DFT results

Task: estimate the r2SCAN meta-GGA result for Hf₃ZnN (space group C2/m).
Answer: volume-normalized absorption cross section of a small nanosphere in water (400–700 nm) 14 μm²/μm³ and volume-normalized absorption cross section of a small nanosphere in water (700–1350 nm) 4.9 μm²/μm³

Q: What does GW (G0W0@r2SCAN) give for ordered Mg₀.₅Cd₀.₅Te (space group R3m)?
A: The calculated VBM–CBM gap is 2.67 eV.

Q: What does r2SCAN meta-GGA give for CaPd₅ (space group P6/mmm)?
A: The zz component of the Ca electric-field-gradient tensor in its principal axis system is 2.57 ×10²¹ V/m², the asymmetry parameter of the electric field gradient at Ca is 0.00, the magnitude of C_Q(Ca) is 2.53 MHz and the maximum calcium nuclear quadrupole resonance (NQR) frequency is 0.543 MHz.

Q: What does r2SCAN meta-GGA give for MoMnRhSi (space group F4̄3m) (remark: metallic, and in good metals electrons carry most of the heat)?
A: The Pugh's ductility index (B/G) is 2.09, the longitudinal sound velocity is 6.33 km s⁻¹, the transverse acoustic velocity is 3.42 km s⁻¹, the average acoustic velocity is 3.81 km s⁻¹, the Debye characteristic temperature is 478 K and the κ_ph,min is 1.3 W/m·K.

Q: What does r2SCAN meta-GGA give for RbNaCuF₆ (space group Ima2)?
A: The ⟨V_Bader⟩(Rb) is 26.0 Å³, the ⟨V_Bader⟩(Na) is 8.3 Å³, the ⟨V_Bader⟩(Cu) is 6.5 Å³ and the ⟨V_Bader⟩(F) is 15.3 Å³.

Task: estimate the r2SCAN meta-GGA result for CoGaSn (space group C2/m).
Answer: orbital-resolved DOS at E_F for Co 3d (eV⁻¹ per Co atom) 0.53, orbital-resolved DOS at E_F for Ga 4s (eV⁻¹ per Ga atom) 0.039, orbital-resolved DOS at E_F for Ga 4p (eV⁻¹ per Ga atom) 0.21, orbital-resolved DOS at E_F for Sn 5s (eV⁻¹ per Sn atom) 0.063 and orbital-resolved DOS at E_F for Sn 5p (eV⁻¹ per Sn atom) 0.16

Q: What does r2SCAN+rVV10 give for BaSb (space group P-6m2)?
A: The energy offset between the first and second valence bands is 0.00 eV.

Task: estimate the r2SCAN+rVV10 result for KHgIBr₂ (space group P2₁/m).
Answer: occupation n_4p per Br atom 5.6 and barycentre of the filled part of the Br 4p band referenced to the valence band edge E_v -1.39 eV